Computed values

monoclinic B11C58N11 in Pm
functional: r2SCAN+rVV10
total magnetic moment per atom: 0.0 μ_B/atom